Relaxed structures from a DFT study of Ru on Al's site in ScAl7N8 (Cm)

They can include metastable forms and reference structures, such as a clean host or a free molecule. Learned potentials proposed many of the starting structures, and made any amorphous part.

A periodic cell (Al27N32RuSc4, charge -3, atomic moments summing to 1.8 μB), relaxed in r2SCAN with forces of up to 0.17 eV/Å left:
64
Lattice="-5.0116 6.3218 5.4805 5.0116 6.3218 -5.4805 -5.0257 6.3218 -5.484" pbc="T T T"
Al 0.031 11.034 -8.176
N -0.663 9.483 -7.437
Al -2.524 9.46 -7.327
Al -2.446 12.633 -7.305
N -0.54 12.633 -7.303
Al -2.524 15.807 -7.326
Sc 0.011 9.261 -5.502
Al -4.969 9.45 -5.456
N -3.038 9.46 -5.484
N 2.097 9.452 -5.47
N -2.925 12.633 -5.476
Al -4.969 15.816 -5.456
N -3.038 15.806 -5.483
N 2.467 6.312 -5.399
Sc -5.005 12.633 -5.376
Al -2.417 11.035 -4.568
N -0.546 11.092 -4.57
Al -2.417 14.231 -4.567
Al -2.515 7.841 -4.521
Al 2.606 7.911 -4.508
N -5.608 10.907 -4.53
N -5.608 14.359 -4.53
N -5.536 8.015 -4.444
N -5.536 17.252 -4.444
N -0.707 7.857 -4.309
Al -4.977 11.012 -2.75
N -3.049 10.999 -2.781
Al -0.002 11.058 -2.786
N -3.05 14.267 -2.781
N -3.093 4.729 -2.665
N 1.938 4.745 -2.705
Al 0.023 4.755 -2.676
Al -4.981 7.91 -2.695
N -3.093 7.893 -2.665
Al 0.023 7.867 -2.676
N 1.938 7.878 -2.705
Al -4.977 14.254 -2.75
N -5.737 12.633 -2.289
N -5.674 9.462 -1.956
N -0.653 12.633 -2.049
Al -7.545 12.633 -1.866
Al -2.424 3.145 -1.816
N -0.518 3.124 -1.793
Al -2.483 6.311 -1.803
N -0.598 6.311 -1.822
Al -2.423 9.477 -1.817
N -0.518 9.498 -1.793
Al -2.617 12.633 -1.8
Ru -4.93 12.634 -0.383
Al -4.977 6.311 0.019
N -3.024 6.312 0.039
N -2.915 9.493 0.01
Sc -5.001 9.683 -0.021
N -8.073 12.633 -0.031
Sc -0.201 12.633 -0.036
Al -2.461 4.699 0.943
N -5.558 7.852 0.911
Al -2.461 7.924 0.943
Al -2.405 11.034 0.972
Al -7.526 11.103 0.959
N -5.718 11.088 1.172
N -3.121 4.712 2.73
Al -5.013 7.886 2.694
N -3.12 7.91 2.731

A periodic cell (Al27N32RuSc4, charge -4, atomic moments summing to 1 μB), relaxed in r2SCAN with forces of up to 0.21 eV/Å left:
64
Lattice="-5.0116 6.3218 5.4805 5.0116 6.3218 -5.4805 -5.0257 6.3218 -5.484" pbc="T T T"
Al -0.004 11.02 -8.175
N -0.671 9.467 -7.399
Al -2.539 9.467 -7.318
Al -2.458 12.642 -7.329
N -0.557 12.642 -7.309
Al -2.539 15.818 -7.318
Ru 0.478 6.32 -5.464
N 2.621 6.32 -5.473
Sc 0.068 9.249 -5.494
N -3.097 9.489 -5.493
N 2.162 9.533 -5.488
N -2.913 12.642 -5.491
N -3.097 15.795 -5.493
Al -5.019 9.496 -5.442
Sc -4.987 12.642 -5.425
Al -5.019 15.788 -5.441
Al 2.546 7.929 -4.567
Al -2.423 11.033 -4.582
N -0.55 11.093 -4.577
Al -2.423 14.251 -4.582
Al -2.597 7.862 -4.538
N -5.588 10.98 -4.472
N -5.588 14.304 -4.472
N -0.807 7.891 -4.351
N -5.566 8.056 -4.436
N -5.566 17.228 -4.435
N -3.043 11.017 -2.787
Al 0.008 11.06 -2.797
N -3.043 14.267 -2.787
N -3.133 4.737 -2.668
N 1.926 4.746 -2.717
Al -0.002 4.777 -2.74
Al -5.016 7.942 -2.694
N -3.133 7.904 -2.668
Al -0.002 7.863 -2.74
N 1.927 7.896 -2.717
Al -4.978 11.088 -2.651
Al -4.978 14.196 -2.65
N -0.617 12.642 -2.082
N -5.736 12.642 -2.05
N -0.628 6.32 -1.864
N -5.682 9.496 -1.919
N -0.524 3.147 -1.812
Al -2.425 3.168 -1.836
Al -2.515 6.32 -1.817
Al -2.424 9.473 -1.835
N -0.523 9.493 -1.811
Al -7.545 12.642 -1.815
Al -2.556 12.642 -1.847
Al -4.989 6.32 0.019
N -3.033 6.32 0.036
N -2.849 9.429 -0.007
Sc -4.943 9.712 -0.013
N -8.133 12.642 -0.017
Sc -0.256 12.642 -0.031
N -5.561 7.869 0.903
Al -2.465 11.033 0.913
Al -7.608 11.1 0.943
Al -2.439 4.741 0.96
Al -2.439 7.899 0.96
N -5.819 11.071 1.13
N -3.116 4.73 2.736
Al -5.003 7.902 2.684
N -3.116 7.911 2.736

A periodic cell (Al27N32RuSc4, charge -1, net moment 4 μB), relaxed in HSE06:
64
Lattice="-5.0116 6.3218 5.4805 5.0116 6.3218 -5.4805 -5.0257 6.3218 -5.484" pbc="T T T"
Al 0.018 11.038 -8.186
N -0.645 9.472 -7.409
Al -2.525 9.476 -7.327
Al -2.456 12.642 -7.31
N -0.546 12.642 -7.3
Al -2.524 15.808 -7.327
Ru 0.122 6.32 -5.468
Sc -0.017 9.422 -5.474
Al -4.986 9.475 -5.458
N -3.053 9.489 -5.48
N 2.059 9.467 -5.477
N -2.958 12.642 -5.483
Al -4.986 15.809 -5.457
N -3.053 15.795 -5.48
Sc -5.025 12.642 -5.45
Al -2.46 11.065 -4.555
Al -2.46 14.219 -4.555
Al -2.542 7.88 -4.528
Al 2.596 7.927 -4.53
N -5.557 8.015 -4.463
N -5.612 10.951 -4.526
N -0.579 11.134 -4.528
N -5.612 14.332 -4.526
N -5.557 17.27 -4.463
N -0.702 7.907 -4.37
Al -5.004 11.036 -2.762
Al 0.034 11.068 -2.764
Al -5.004 14.248 -2.762
N -3.101 4.727 -2.686
Al 0.018 4.748 -2.693
N 1.935 4.754 -2.727
Al -4.994 7.924 -2.705
N -3.101 7.913 -2.686
Al 0.018 7.892 -2.693
N 1.935 7.887 -2.727
N -3.077 11.045 -2.744
N -3.077 14.24 -2.745
N -5.615 12.642 -2.042
N -0.584 12.642 -2.009
N -0.62 6.32 -1.888
N -5.657 9.49 -1.928
Al -2.458 12.642 -1.891
N -0.528 3.135 -1.801
Al -2.441 3.153 -1.82
Al -2.51 6.32 -1.825
Al -2.441 9.488 -1.821
N -0.527 9.506 -1.801
Al -7.487 12.642 -1.842
Al -4.989 6.32 0.023
N -3.036 6.32 0.027
Sc -5.029 9.54 0.006
N -2.953 9.495 0.004
N -8.046 12.642 -0.014
N -2.673 12.642 -0.009
Sc -0.128 12.642 -0.017
Al -2.466 4.716 0.938
Al -2.466 7.924 0.938
N -5.59 7.828 0.952
Al -2.416 11.035 0.95
Al -7.554 11.082 0.953
N -5.713 11.055 1.11
N -3.085 4.736 2.74
Al -4.978 7.895 2.716
N -3.085 7.904 2.74

A periodic cell (Al27N32RuSc4, charge -2, net moment 3 μB), relaxed in HSE06:
64
Lattice="-5.0116 6.3218 5.4805 5.0116 6.3218 -5.4805 -5.0257 6.3218 -5.484" pbc="T T T"
Al 0.012 11.033 -8.175
N -0.657 9.469 -7.409
Al -2.531 9.475 -7.324
Al -2.46 12.642 -7.308
N -0.554 12.642 -7.299
Al -2.531 15.809 -7.324
Sc -0.007 9.348 -5.474
Al -4.99 9.473 -5.454
N -3.063 9.485 -5.48
N 2.077 9.471 -5.476
N -2.946 12.642 -5.476
Al -4.99 15.811 -5.454
N -3.063 15.799 -5.481
Sc -5.014 12.642 -5.433
Al -2.447 11.051 -4.56
Al -2.447 14.233 -4.56
Al -2.547 7.862 -4.524
Al 2.593 7.925 -4.529
N -5.552 8.024 -4.45
N -5.611 10.951 -4.524
N -0.569 11.112 -4.548
N -5.611 14.333 -4.524
N -5.552 17.26 -4.45
N -0.733 7.9 -4.352
N -3.075 11.04 -2.75
Al 0.029 11.061 -2.778
N -3.076 14.244 -2.75
N -3.113 4.731 -2.672
Al 0.002 4.762 -2.706
N 1.929 4.756 -2.722
Al -4.999 7.929 -2.695
N -3.113 7.91 -2.672
Al 0.002 7.878 -2.706
N 1.929 7.885 -2.722
Al -5.012 11.045 -2.75
Al -5.012 14.239 -2.75
N -5.649 12.642 -2.075
N -0.585 12.642 -2.041
N -0.622 6.32 -1.861
N -5.668 9.493 -1.928
Al -2.467 12.642 -1.888
N -0.528 3.135 -1.8
Al -2.439 3.156 -1.82
Al -2.511 6.32 -1.816
Al -2.438 9.484 -1.82
N -0.528 9.505 -1.8
Al -7.499 12.642 -1.834
Ru -4.736 12.643 -0.059
Al -4.994 6.32 0.024
N -3.04 6.32 0.034
N -2.935 9.491 0.005
Sc -5.018 9.614 0.006
N -8.084 12.642 -0.019
N -2.545 12.642 -0.005
Sc -0.181 12.642 -0.023
Al -2.465 4.716 0.941
N -5.58 7.85 0.933
Al -2.465 7.924 0.941
Al -2.418 11.037 0.951
Al -7.558 11.1 0.956
N -5.745 11.062 1.128
N -3.093 4.731 2.737
Al -4.982 7.902 2.702
N -3.093 7.909 2.737

A periodic cell (Al27N32RuSc4, charge -3, net moment 2 μB), relaxed in HSE06:
64
Lattice="-5.0116 6.3218 5.4805 5.0116 6.3218 -5.4805 -5.0257 6.3218 -5.484" pbc="T T T"
Al 0.003 11.024 -8.171
N -0.662 9.461 -7.401
Al -2.537 9.467 -7.318
Al -2.462 12.642 -7.312
N -0.559 12.642 -7.303
Al -2.536 15.817 -7.318
Ru 0.499 6.323 -5.462
N 2.565 6.319 -5.477
Sc 0.026 9.284 -5.482
Al -5.005 9.485 -5.453
N -3.084 9.484 -5.487
N 2.11 9.496 -5.478
N -2.934 12.642 -5.478
Al -5.004 15.799 -5.453
N -3.083 15.8 -5.487
Sc -5.003 12.642 -5.428
Al -2.435 11.038 -4.571
N -0.556 11.092 -4.572
Al -2.435 14.246 -4.572
Al -2.575 7.857 -4.533
Al 2.584 7.934 -4.528
N -5.603 10.964 -4.506
N -5.604 14.32 -4.506
N -0.779 7.89 -4.361
N -5.552 8.038 -4.445
N -5.552 17.246 -4.445
N -3.066 11.023 -2.772
Al 0.015 11.06 -2.791
N -3.065 14.261 -2.773
N -3.126 4.736 -2.668
N 1.929 4.747 -2.71
Al -0.004 4.778 -2.736
Al -5.009 7.938 -2.691
N -3.127 7.904 -2.667
Al -0.004 7.863 -2.735
N 1.929 7.894 -2.71
Al -5.005 11.073 -2.713
Al -5.005 14.211 -2.712
N -5.688 12.642 -2.053
N -0.607 12.642 -2.066
N -0.624 6.32 -1.857
N -5.673 9.501 -1.921
Al -2.521 12.642 -1.878
N -0.528 3.146 -1.81
Al -2.434 3.164 -1.829
Al -2.515 6.32 -1.816
Al -2.434 9.476 -1.828
N -0.528 9.495 -1.809
Al -7.51 12.642 -1.819
Al -4.994 6.32 0.021
N -3.04 6.32 0.035
N -2.902 9.467 0.002
Sc -4.987 9.677 -0.002
N -8.126 12.642 -0.02
Sc -0.224 12.642 -0.035
Al -2.458 4.728 0.95
N -5.568 7.87 0.908
Al -7.586 11.106 0.948
Al -2.458 7.913 0.95
Al -2.426 11.027 0.953
N -5.79 11.073 1.119
N -3.108 4.73 2.737
Al -4.996 7.903 2.689
N -3.108 7.91 2.738

A periodic cell (Al27N32RuSc4, charge -4, net moment 1 μB), relaxed in HSE06:
64
Lattice="-5.0116 6.3218 5.4805 5.0116 6.3218 -5.4805 -5.0257 6.3218 -5.484" pbc="T T T"
Al 0.005 11.043 -8.179
N -0.689 9.505 -7.421
Al -2.551 9.478 -7.334
Al -2.466 12.656 -7.325
N -0.56 12.656 -7.314
Al -2.551 15.833 -7.335
Sc 0.042 9.27 -5.526
N -3.078 9.487 -5.503
N 2.123 9.51 -5.479
N -2.932 12.655 -5.496
N -3.076 15.824 -5.504
N 2.504 6.331 -5.39
Al -4.998 9.502 -5.439
Sc -5.003 12.656 -5.388
Al -4.996 15.809 -5.438
Al -2.414 11.043 -4.598
N -0.543 11.107 -4.598
Al -2.414 14.267 -4.599
Al -2.552 7.872 -4.534
Al 2.583 7.947 -4.532
N -5.588 10.969 -4.48
N -5.587 14.343 -4.479
N -5.549 8.049 -4.449
N -5.547 17.262 -4.448
N -0.756 7.93 -4.333
N -3.022 11.005 -2.821
Al -0.036 11.074 -2.8
N -3.019 14.307 -2.823
N -3.121 4.758 -2.667
Al -0.009 4.779 -2.711
N 1.914 4.766 -2.724
Al -5.008 7.946 -2.7
N -3.123 7.911 -2.666
Al -0.01 7.889 -2.71
N 1.913 7.902 -2.725
Al -4.965 11.096 -2.627
Al -4.963 14.214 -2.621
N -5.821 12.653 -2.174
N -0.658 12.656 -2.05
N -5.7 9.486 -1.941
Al -2.426 3.175 -1.837
N -0.527 3.161 -1.79
Al -2.503 6.335 -1.809
N -0.615 6.334 -1.837
Al -2.427 9.493 -1.836
N -0.527 9.507 -1.789
Al -7.601 12.655 -1.844
Al -2.651 12.656 -1.816
Ru -4.709 12.666 -0.337
Al -4.981 6.333 0.012
N -3.022 6.335 0.039
N -2.891 9.483 0.004
Sc -4.972 9.714 -0.043
N -8.133 12.655 -0.016
Sc -0.262 12.655 -0.035
N -5.554 7.882 0.883
Al -7.561 11.118 0.946
Al -2.443 4.737 0.963
Al -2.442 7.932 0.964
Al -2.423 11.04 0.953
N -5.764 11.06 1.144
N -3.158 4.735 2.726
Al -5.047 7.915 2.681
N -3.158 7.933 2.727

A periodic cell (Al27N32RuSc4, charge +5), relaxed in HSE06 with forces of up to 0.33 eV/Å left:
64
Lattice="-5.0116 6.3218 5.4805 5.0116 6.3218 -5.4805 -5.0257 6.3218 -5.484" pbc="T T T"
Al 0.03 11.083 -8.203
N -0.627 9.513 -7.407
Al -2.511 9.463 -7.314
Al -2.414 12.652 -7.301
N -0.514 12.652 -7.301
N -2.943 6.33 -5.478
Ru 0.011 6.337 -5.49
N 1.778 6.329 -5.471
Al -4.988 9.496 -5.481
N -3.013 9.479 -5.47
Sc -0.021 9.534 -5.493
N 2.037 9.497 -5.492
N -2.982 12.652 -5.506
Al -4.988 15.808 -5.481
N -3.012 15.826 -5.471
Al -2.466 11.096 -4.58
Al -2.466 14.209 -4.581
N -0.547 7.705 -4.512
Al -2.636 7.908 -4.532
N -5.583 7.995 -4.507
N -5.611 10.976 -4.512
N -0.583 11.162 -4.505
N -5.612 14.328 -4.511
N -5.582 17.309 -4.507
Al 2.623 8.102 -4.444
Al -4.938 10.913 -2.818
Al 0.031 11.086 -2.751
N -3.076 14.255 -2.75
Al -4.937 14.391 -2.817
N -3.066 4.731 -2.731
N 1.952 4.754 -2.724
Al -4.982 7.9 -2.722
N -3.067 7.93 -2.731
N 1.952 7.906 -2.724
N -3.077 11.049 -2.75
Al 0.089 4.754 -2.615
Al 0.089 7.906 -2.613
N -0.624 6.33 -1.988
Al -2.463 12.652 -2.046
Al -2.522 6.331 -1.85
N -5.638 9.47 -1.926
N -0.631 12.652 -1.931
Al -2.429 3.172 -1.833
N -0.516 3.169 -1.842
Al -7.522 9.519 -1.834
Al -2.429 9.489 -1.832
N -0.515 9.492 -1.842
Al -7.584 12.652 -1.842
N -5.533 12.651 -1.74
Al -4.967 6.331 0.022
N -3.016 6.33 -0.004
Sc -0.018 6.331 -0.002
Sc -5.032 9.448 -0.012
N -2.975 9.486 -0.011
Al -2.472 4.764 0.935
Al -2.473 7.897 0.934
Al -7.647 11.074 0.949
N -5.595 7.821 0.976
Al -2.388 10.881 1.036
N -5.557 11.282 0.966
Al -4.981 7.896 2.73
N -3.061 4.77 2.754
N -3.061 7.891 2.754
Sc -5.016 6.331 5.462

A periodic cell (Al27N32RuSc4, charge -5), relaxed in HSE06:
64
Lattice="-5.0116 6.3218 5.4805 5.0116 6.3218 -5.4805 -5.0257 6.3218 -5.484" pbc="T T T"
Al 0.049 11.065 -8.2
N -0.664 9.56 -7.454
Al -2.512 9.454 -7.326
Al -2.459 12.633 -7.271
N -0.539 12.631 -7.288
Sc -0.017 9.23 -5.543
Al -4.945 9.409 -5.47
N -3.013 9.442 -5.482
N 2.066 9.446 -5.468
N -3.011 15.826 -5.482
Al -4.944 15.86 -5.472
N -3.204 6.314 -5.433
N 2.449 6.312 -5.397
N -2.942 12.633 -5.442
Sc -5.036 12.632 -5.179
Al -2.405 11.024 -4.559
N -0.53 11.08 -4.583
Al -2.404 14.243 -4.559
N -5.595 14.459 -4.554
Al -2.478 7.801 -4.547
Al 2.59 7.905 -4.504
N -5.552 7.989 -4.454
N -5.596 10.808 -4.55
N -5.553 17.277 -4.453
N -0.672 7.831 -4.311
N -3.035 10.964 -2.792
Al 0.008 11.077 -2.788
N -3.036 14.301 -2.791
N -3.071 4.746 -2.66
Al 0.022 4.774 -2.655
N 1.936 4.753 -2.688
Al 0.02 7.849 -2.656
Al -4.963 7.876 -2.72
N -3.072 7.876 -2.659
N 1.935 7.869 -2.688
Al -4.978 10.99 -2.673
N -5.707 12.637 -2.73
Al -4.977 14.279 -2.685
N -0.698 12.633 -2.07
N -5.676 9.378 -1.975
N -0.512 3.116 -1.803
Al -2.417 3.152 -1.813
Al -2.448 6.311 -1.772
Al -7.522 9.49 -1.845
Al -2.418 9.471 -1.812
N -0.512 9.508 -1.803
Al -7.347 12.63 -1.762
Al -2.754 12.631 -1.778
N -0.566 6.311 -1.731
Ru -5.203 12.62 -0.576
Sc -5.029 9.717 -0.067
Sc -0.256 12.633 -0.061
Al -4.956 6.312 0.031
N -2.947 9.498 0.013
N -2.998 6.311 0.068
N -5.542 7.865 0.899
Al -7.485 11.148 0.929
Al -2.43 4.68 0.987
Al -2.43 7.942 0.987
Al -2.423 11.04 0.975
N -5.679 11.119 1.17
Al -5.003 7.868 2.692
N -3.113 4.716 2.761
N -3.111 7.906 2.762

A periodic cell (Al27N32RuSc4, charge -1), relaxed in HSE06:
64
Lattice="-5.0116 6.3218 5.4805 5.0116 6.3218 -5.4805 -5.0257 6.3218 -5.484" pbc="T T T"
Al -0.003 11.064 -8.199
N -0.638 9.492 -7.426
Al -2.513 9.474 -7.327
Al -2.445 12.642 -7.279
N -0.54 12.642 -7.28
Sc -0.021 9.339 -5.472
Al -4.994 9.426 -5.46
N 2.047 9.442 -5.477
N -3.034 9.455 -5.464
N -2.959 12.642 -5.457
N -3.034 15.829 -5.464
Al -4.994 15.858 -5.46
Sc -5.032 12.642 -5.357
Al 2.523 7.855 -4.552
Al -2.442 11.059 -4.555
Al -2.442 14.225 -4.554
N -5.591 7.916 -4.507
Al -2.448 7.901 -4.474
N -5.62 10.887 -4.537
N -0.562 11.11 -4.537
N -5.62 14.397 -4.536
N -5.591 17.369 -4.507
N -0.63 7.835 -4.282
Al -4.962 10.982 -2.798
N -3.055 11.029 -2.752
Al 0.006 11.066 -2.761
Al -4.962 14.303 -2.798
N -3.055 14.255 -2.752
N -3.109 4.74 -2.685
N 1.96 4.762 -2.698
Al -5.014 7.898 -2.718
N -3.109 7.9 -2.685
N 1.961 7.878 -2.698
Al 0.055 4.775 -2.623
Al 0.055 7.866 -2.623
N -5.589 12.642 -2.242
Al -7.448 12.642 -1.966
N -5.649 9.47 -1.946
N -0.62 12.642 -1.944
N -0.525 3.136 -1.796
Al -2.44 3.158 -1.812
Al -2.495 6.32 -1.8
N -0.604 6.32 -1.791
Al -7.524 9.488 -1.847
Al -2.44 9.483 -1.812
N -0.525 9.505 -1.796
Al -2.538 12.642 -1.832
Ru -5.351 12.642 -0.229
Sc -9.911 12.642 -0.051
N -7.766 12.642 -0.058
Al -4.975 6.32 0.033
N -3.023 6.32 0.048
N -2.965 9.52 0.003
Sc -5.032 9.623 0.009
N -3.057 12.642 -0.025
Al -2.476 4.684 0.931
N -5.573 7.853 0.943
Al -2.476 7.957 0.931
Al -2.489 11.107 0.929
Al -7.46 11.061 1.006
N -5.641 11.127 1.199
N -3.104 4.73 2.735
Al -5.006 7.897 2.719
N -3.104 7.91 2.735

A periodic cell (Al27N32RuSc4, charge -1), relaxed in HSE06 with forces of up to 0.14 eV/Å left:
64
Lattice="-5.0116 6.3218 5.4805 5.0116 6.3218 -5.4805 -5.0257 6.3218 -5.484" pbc="T T T"
Al -0.004 11.061 -8.202
N -0.641 9.487 -7.432
Al -2.516 9.473 -7.328
Al -2.448 12.642 -7.285
N -0.541 12.642 -7.283
Al -4.996 9.433 -5.46
Sc -0.013 9.392 -5.479
N -3.04 9.465 -5.468
N 2.054 9.451 -5.476
N -2.966 12.642 -5.464
N -3.041 15.819 -5.468
Al -4.997 15.851 -5.459
Sc -5.037 12.642 -5.393
Al 2.527 7.862 -4.552
Al -2.45 11.065 -4.551
Al -2.45 14.219 -4.551
N -5.589 7.922 -4.507
Al -2.451 7.919 -4.479
N -5.616 10.901 -4.541
N -0.57 11.129 -4.526
N -5.616 14.383 -4.541
N -5.589 17.362 -4.507
N -0.634 7.914 -4.299
Al -4.969 10.995 -2.796
Al 0.006 11.071 -2.755
Al -4.97 14.289 -2.796
N -3.111 4.737 -2.688
N 1.959 4.759 -2.703
Al -5.015 7.901 -2.721
N -3.11 7.903 -2.688
N 1.96 7.882 -2.703
N -3.06 11.032 -2.747
N -3.06 14.252 -2.747
Al 0.054 4.757 -2.64
Al 0.055 7.884 -2.64
N -5.588 12.642 -2.223
N -5.652 9.475 -1.952
Al -7.436 12.642 -1.942
N -0.622 12.642 -1.931
N -0.525 3.13 -1.792
Al -2.438 3.156 -1.813
Al -2.499 6.32 -1.808
N -0.607 6.32 -1.836
Al -7.527 9.49 -1.848
Al -2.437 9.485 -1.813
N -0.525 9.51 -1.792
Al -2.539 12.642 -1.824
Ru -5.305 12.642 -0.163
Al -4.975 6.32 0.031
N -3.023 6.32 0.042
N -2.958 9.511 0.004
Sc -5.025 9.57 0.002
Sc -9.911 12.642 -0.042
N -7.765 12.642 -0.035
N -3.049 12.642 -0.011
Al -2.471 4.691 0.935
Al -2.471 7.949 0.935
Al -2.484 11.099 0.929
N -5.582 7.833 0.954
Al -7.463 11.043 1.002
N -5.646 11.048 1.182
N -3.102 4.738 2.74
Al -5.005 7.891 2.726
N -3.102 7.902 2.74

A periodic cell (Al27N32RuSc4, charge -1, net moment 2 μB), relaxed in HSE06:
64
Lattice="-5.0116 6.3218 5.4805 5.0116 6.3218 -5.4805 -5.0257 6.3218 -5.484" pbc="T T T"
Al -0.003 11.057 -8.209
N -0.645 9.485 -7.437
Al -2.52 9.472 -7.328
Al -2.45 12.642 -7.288
N -0.54 12.642 -7.287
Al -5.001 9.438 -5.459
Sc -0.004 9.433 -5.49
N -3.05 9.473 -5.471
N 2.064 9.459 -5.476
N -2.972 12.642 -5.469
Al -5.001 15.846 -5.458
N -3.051 15.811 -5.471
Sc -5.041 12.642 -5.418
Al 2.528 7.87 -4.551
N -5.591 7.925 -4.509
Al -2.451 7.933 -4.487
N -5.611 10.912 -4.539
Al -2.457 11.069 -4.549
N -0.577 11.144 -4.519
Al -2.457 14.216 -4.549
N -5.611 14.371 -4.539
N -5.591 17.359 -4.509
N -0.634 7.975 -4.318
Al -4.975 11.006 -2.788
Al -4.975 14.278 -2.788
N -3.109 4.733 -2.694
Al 0.052 4.746 -2.656
N 1.956 4.758 -2.706
Al -5.014 7.905 -2.728
N -3.109 7.907 -2.694
Al 0.052 7.894 -2.656
N 1.956 7.882 -2.706
N -3.063 11.034 -2.742
Al 0.005 11.075 -2.749
N -3.063 14.25 -2.742
N -5.583 12.642 -2.186
N -5.657 9.477 -1.957
N -0.612 6.32 -1.866
Al -7.426 12.642 -1.928
N -0.624 12.642 -1.92
N -0.526 3.13 -1.791
Al -2.436 3.156 -1.815
Al -2.503 6.32 -1.821
Al -7.531 9.49 -1.847
Al -2.436 9.485 -1.815
N -0.525 9.51 -1.791
Al -2.54 12.642 -1.82
Ru -5.278 12.642 -0.091
Al -4.976 6.32 0.03
N -3.02 6.32 0.035
Sc -5.015 9.529 -0.01
N -2.948 9.503 0.004
Sc -9.903 12.642 -0.035
N -7.76 12.642 -0.021
N -3.045 12.642 -0.001
Al -2.464 4.698 0.94
Al -2.464 7.942 0.94
Al -2.484 11.092 0.93
N -5.588 7.818 0.962
Al -7.463 11.03 0.994
N -5.646 10.988 1.163
N -3.102 4.742 2.744
Al -5.006 7.888 2.731
N -3.102 7.898 2.744

A periodic cell (Al27N32RuSc4, charge +1, net moment 2 μB), relaxed in HSE06:
64
Lattice="-5.0116 6.3218 5.4805 5.0116 6.3218 -5.4805 -5.0257 6.3218 -5.484" pbc="T T T"
Al -0.001 11.063 -8.214
N -0.626 9.485 -7.41
Al -2.513 9.478 -7.329
Al -2.436 12.645 -7.295
N -0.53 12.645 -7.294
Al -5.002 9.452 -5.468
N -3.036 9.47 -5.469
Sc -0.005 9.46 -5.475
N 2.049 9.466 -5.486
N -2.968 12.645 -5.48
Al -5.002 15.837 -5.468
N -3.036 15.819 -5.469
Sc -5.035 12.645 -5.442
Al 2.528 7.892 -4.551
Al -2.461 11.08 -4.556
Al -2.461 14.21 -4.555
N -5.603 7.93 -4.524
Al -2.481 7.928 -4.495
N -5.612 10.932 -4.526
N -0.576 11.142 -4.511
N -5.612 14.357 -4.526
N -5.603 17.36 -4.523
N -0.606 7.812 -4.374
Al -4.953 10.979 -2.801
Al -4.953 14.311 -2.801
N -3.101 4.735 -2.715
N 1.963 4.758 -2.717
Al -5.012 7.905 -2.734
N -3.101 7.911 -2.715
N 1.963 7.887 -2.717
N -3.061 11.041 -2.745
Al 0.012 11.08 -2.742
N -3.061 14.248 -2.745
Al 0.071 4.768 -2.649
Al 0.071 7.877 -2.649
N -5.54 12.645 -2.049
N -0.616 6.323 -1.883
N -5.637 9.483 -1.93
Al -7.467 12.645 -1.939
Al -2.528 12.645 -1.851
N -0.626 12.645 -1.902
Al -2.44 3.163 -1.825
N -0.524 3.155 -1.822
Al -2.51 6.323 -1.828
Al -7.524 9.49 -1.849
Al -2.439 9.482 -1.825
N -0.523 9.491 -1.822
Ru -5.265 12.645 -0.109
Al -4.973 6.323 0.025
N -3.022 6.323 0.024
Sc -5.016 9.508 0.006
N -2.962 9.502 -0.006
Sc -9.892 12.645 -0.03
N -7.741 12.645 -0.04
N -3.148 12.645 -0.017
Al -2.47 4.71 0.928
Al -2.47 7.936 0.928
Al -2.484 11.075 0.929
N -5.587 7.826 0.969
Al -7.493 11.039 0.986
N -5.618 11.156 1.106
N -3.086 4.748 2.741
Al -5 7.887 2.738
N -3.086 7.897 2.741

A periodic cell (Al27N32RuSc4, charge +1), relaxed in HSE06 with forces of up to 0.24 eV/Å left:
64
Lattice="-5.0116 6.3218 5.4805 5.0116 6.3218 -5.4805 -5.0257 6.3218 -5.484" pbc="T T T"
Al 0.001 11.056 -8.221
N -0.627 9.481 -7.418
Al -2.515 9.481 -7.328
Al -2.437 12.645 -7.302
N -0.527 12.645 -7.299
N 1.88 6.323 -5.472
Al -5.009 9.467 -5.466
N -3.05 9.485 -5.473
Sc 0.024 9.516 -5.498
N 2.074 9.479 -5.482
N -2.971 12.645 -5.486
Al -5.008 15.822 -5.466
N -3.05 15.804 -5.473
Al 2.533 7.889 -4.553
N -5.599 7.944 -4.523
Al -2.501 7.945 -4.507
N -5.603 10.962 -4.515
Al -2.469 11.085 -4.549
N -0.583 11.155 -4.502
Al -2.469 14.204 -4.549
N -5.603 14.327 -4.515
N -5.599 17.345 -4.523
N -0.606 7.879 -4.442
Al -4.952 11.003 -2.781
Al -4.952 14.286 -2.781
N -3.097 4.726 -2.719
Al 0.076 4.755 -2.683
N 1.961 4.757 -2.724
Al -5.01 7.911 -2.741
N -3.097 7.92 -2.72
Al 0.076 7.89 -2.683
N 1.961 7.889 -2.724
N -3.062 11.043 -2.735
Al 0.011 11.086 -2.735
N -3.062 14.246 -2.735
N -5.548 12.645 -1.957
N -0.62 6.323 -1.941
N -5.639 9.487 -1.938
Al -7.46 12.645 -1.91
N -0.63 12.645 -1.894
Al -2.431 3.161 -1.826
N -0.519 3.163 -1.829
Al -2.515 6.323 -1.848
Al -7.526 9.487 -1.848
Al -2.431 9.484 -1.826
N -0.52 9.482 -1.829
Al -2.537 12.645 -1.826
Al -4.974 6.323 0.026
N -3.02 6.323 0.011
Sc -0.01 6.323 0.004
Sc -4.987 9.452 -0.018
N -2.938 9.488 -0.002
Sc -9.908 12.645 -0.024
N -7.762 12.645 -0.011
Ru -5.308 12.645 -0.005
Al -2.459 4.724 0.939
Al -2.459 7.921 0.939
Al -2.478 11.079 0.928
N -5.595 7.813 0.978
Al -7.513 11.022 0.973
N -5.617 11.088 1.038
N -3.087 4.75 2.749
Al -5 7.881 2.746
N -3.087 7.896 2.749
